DFT results

According to PBE, TaNiGeSi (Pm, #6) has a N(E) within ~0.2 eV of E_F of 0.452 states/eV per atom. According to PBE, MgZn₂O₃ (P3m1, #156) has an a-axis length of 3.268 Å, a lattice constant c of 7.965 Å, a D_calc of 4.578 g cm⁻³ and a mean nearest-neighbour (NN) spacing of 1.993 Å. According to r²SCAN, FeNi₃Si₂O₈ (Pmc2₁, #26) has a magnetic moment of 0.0 μB per atom. According to MACE-MPA-0 (machine-learned potential), Sn2Ge5C (P3m1) (remark: without LO-TO splitting) has a highest Γ-point phonon frequency of 478 cm⁻¹. According to r²SCAN, Au2MgSiS4 (I-42m) (at 4 GPa) has a hole effective mass m_h* harmonically averaged over directions of 0.455 m_e. According to LDA, CaPbH₄ (P6̄m2, #187) has an enthalpy of formation of -0.2 eV per atom. At the PBE level, Mn₂SbCl (P6̄m2, #187) shows an enthalpy of formation of 0.0 eV per atom. At the LDA level, Ga2AlSb3 (I-4m2) (remark: without LO-TO splitting) shows a highest Γ-point phonon frequency of 336 cm⁻¹. At the HSE06 level, Hf₂VTiO₈ (Pmm2, #25) shows a maximum local spin moment of 0.835 μB. According to HSEsol, Mg₆SiSnGe (Imm2, #44) (+0.8% (010) biaxial strain) (remark: doubtful: the step to a band edge, which was taken from another method's bands, may not hold here) has a calculated minimum direct energy gap of 0.597 eV. At the PBE level, FeNiSi₂ (P2₁, #4) (-1.5% (001) biaxial strain) shows a longest Fe bond length in the first coordination shell of 2.818 Å and an out-of-plane strain normal to (001) of 1.289 %. At the r2SCAN+rVV10 level, ZnSe₂ (zinc diselenide) (P6₃/mmc, #194) (remark: doubtful) shows a N(E) within ~0.2 eV of E_F of 0.723 states/eV per atom.